At the GGA-PBEsol level, La<sub>2</sub>PdCu (No. 38) shows a ΔE<sub>f</sub> of -0.44 eV atom⁻¹.

At the GGA-PBEsol level, ordered Ga<sub>0.25</sub>Al<sub>1.75</sub>NP (No. 160) shows a ΔE<sub>f</sub> of -0.64 eV atom⁻¹.